Task: estimate the HISS result for Ga_In defect near the interface between amorphous HfO2 and the amorphous In2O3 beneath it (in the amorphous In2O3, 3.1 Å away from interface 1) (remark: one site in one model; a metastable level in HSE06; the same calculation in HSE06 missed its lab check).
Answer: trap energy ET − EV for the +1/0 transition, with respect to the a-In2O3 valence band 1.40 eV